At the HSE06 level, the (010) surface of Ag2HgGeSeTe3 [Cm] (4.4 Å film) (remark: doubtful: it includes the strain energy of another functional's geometry) shows a surface formation energy of 0.29 J/m2.
According to HSE06, the (110) surface of Ti-Nb-In compound Ti$_{2}$NbIn [P4/mmm, no. 123] (7.1 Å slab) (remark: doubtful: it includes the strain energy of another functional's geometry) has a surface formation energy of 1.93 J/m2.